{"compound": "Fe2La3B2N3", "space_group": "I4/mmm", "method": "DFT (r2SCAN)", "unit-cell edge length a [Å]": 3.670, "lattice constant c [Å]": 21.43, "D_calc [g/cc]": 6.812, "mean nearest-neighbor separation [Å]": 2.068, "min. internuclear distance [Å]": 1.443}
{"compound": "CsCl-type ruthenium aluminide", "system": "Y_Ru defect, on 1 of 16 sublattice sites", "method": "hybrid DFT (HSE06)", "energy of substitution [eV]": 1.17}